Computed values

Formula, Space group, Case, Functional, Remark, Result, experiment
V2ReAl, P42/mmc, -, PET-OMat-S (machine-learned potential), -, Voigt–Reuss–Hill shear modulus 91.82 GPa; Hill Young's modulus EH 238.8 GPa; elastic stiffness constant C11 316.7 GPa; elastic stiffness constant C12 140.2 GPa; elastic stiffness constant C13 120.4 GPa; elastic stiffness constant C33 407.8 GPa, -
Mg3Cd3S4Se2, P3m1, -, r²SCAN, -, calculated minimum direct energy gap 1.870 eV, -
In2CuGeO5, P3m1, -, LDA, -, D(E) averaged from about 0.2 eV below to about 0.2 eV above EF 0.371 states/eV per atom, -
CaTl2Po4, I4/mmm, -, PET-MAD-S 1.6 (machine-learned potential), -, Voigt–Reuss–Hill shear modulus 9.81 GPa; Hill Young's modulus EH 26.46 GPa; isotropic Poisson ratio (VRH) 0.349, -
orthorhombic potassium metaaluminate, -, "+1.6% (001) biaxial strain, out-of-plane dimension fixed", r2SCAN+rVV10, doubtful, orientationally averaged effective hole mass (harmonic average) 3.717 mₑ, -
germanium(II) sulfide (GeS), P4/nmm, -, r2SCAN+rVV10, -, strong optical absorption onset E_onset at 10 μm⁻¹ 1.219 eV; R(589 nm) 57.40 %; refractive index at 589 nm 5.099; extinction coefficient at 589 nm 3.268; refractive index at 193 nm 1.025; extinction coefficient at 193 nm 1.868, "GeS (Pnma): refractive index 3.5 (single crystal, 298 K, zero-frequency limit, electronic part only)"
Sc2Ni2Ge3, Cmcm, -, GGA-PBEsol, -, Debye temperature (elastic) 452.6 K, -
CdHfPd2, Fm-3m, -, r²SCAN, -, D(E) averaged from about 0.2 eV below to about 0.2 eV above EF 0.522 states/eV per atom; ⟨vF⟩ 6.148 10⁵ m/s; Voigt–Reuss–Hill shear modulus 40.40 GPa; Hill Young's modulus EH 111.5 GPa; elastic stiffness constant C11 178.2 GPa; elastic stiffness constant C12 142.3 GPa, -
Fe4CoNi15, P4/mmm, uniaxially strained by -1% along [110], HSE, -, net magnetic moment μ 1.39 μ_B/atom, -
wolframite indium orthotantalate, -, -, HSE, -, calculated minimum direct energy gap 5.491 eV, -
Mg2PtO4, Cmmm, -, GGA-PBEsol, -, static relative permittivity 8.6, -
AgCo4, I4/m, ε_biax = -3% in the (001) plane, r²SCAN, -, net magnetic moment μ 1.45 μ_B/atom, -
Sn2SeTe, Cm, in the unit cell of Pb2SeTe, r2SCAN+rVV10, -, orientationally averaged effective hole mass (harmonic average) 0.263 mₑ; median photon energy of the optical transitions 2.607 eV, -
GaIn4As2Sb3, I-4m2, uniaxially strained by +1% along [100], vdW-DF2, -, cell volume per atom 35.8 Å3/atom, -
L12-ordered CoPt3, -, uniaxially strained by +1% along [001], WC, -, mL (most magnetic element) 0.057 Bohr magnetons, -
SbGa3P4, P3m1, -, r²SCAN, -, D(E) averaged from about 0.2 eV below to about 0.2 eV above EF 0.280 states/eV per atom, -
cubic YSn3, -, -, HSE12s, -, cell volume per atom 25.8 Å3/atom, -
Sn3HfS3Se5, P3m1, -, r2SCAN+rVV10, -, orientationally averaged effective hole mass (harmonic average) 0.626 mₑ, -
Ti3Pd3GeSi2, Imm2, -, LDA, doubtful: it includes the strain energy of another functional's geometry, E_form -0.70 eV per atom, -
Co7Cu, Fm-3m, -, WC, -, net magnetic moment μ 1.42 μ_B/atom, -
La2NiAl4Ge2, I4/mmm, ε_biax = +1.2% in the (100) plane, r²SCAN, -, D(E) averaged from about 0.2 eV below to about 0.2 eV above EF 0.505 states/eV per atom; E_strain 3.086 meV per atom; mean in-plane stress (negative in compression) 2.009 GPa, -
Ru6Al4SiGe, C2/m, uniaxially strained by -0.5% along [100], r²SCAN, -, R(589 nm) 24.64 %; refractive index at 589 nm 2.274; extinction coefficient at 589 nm 1.162; refractive index at 193 nm 2.558; extinction coefficient at 193 nm 1.151, -
C6H6Ga2F2O4, P-1, -, rVV10, doubtful, orientationally averaged effective hole mass (harmonic average) 1.953 mₑ, -
Mg2ScAu2Ga2, R-3m, -, r²SCAN, -, unit-cell edge length a 4.441 angstrom; length of lattice vector c 22.77 angstrom; calculated density 8.029 g cm⁻³; avg. NN distance rNN 2.703 angstrom, -
ZnNbF6, Fm-3m, -0.5% biaxial strain in the (001) plane, vdW-DF-C09, -, E_strain 0.664 meV per atom; mean in-plane stress (negative in compression) -1.451 GPa, -
Co7Ni5, Pmm2, "uniaxial ε_[001] = +3%, ε⊥ = 0", MACE-MPA-0 (machine-learned potential), -, E_strain 9.099 meV per atom; σ_uniaxial (tensile > 0) 8.645 GPa, -
TiAu2, I4/mmm, "[100], [001] shear strain component = +2.4%", GGA-PBEsol, -, net magnetic moment μ 0.09 μ_B/atom, -
La2Ti2O5Se2, I4/mmm, -, r²SCAN, -, E_form -3.14 eV per atom, -
Ru5InAl4, P4/mmm, -, GGA-PBEsol, -, D(E) averaged from about 0.2 eV below to about 0.2 eV above EF 0.865 states/eV per atom, -
Be2Cd3SSe4, I-4m2, -, mBJ, -, calculated bandgap 2.16 eV, -
Sn2SSe, R3m, -, LDA, -, cell volume per atom 25.3 Å3/atom, -
Cu2ZnCdGa2S6, P1, ε_biax = -2.4% in the (001) plane, HSE, -, cell volume per atom 19.5 Å3/atom, -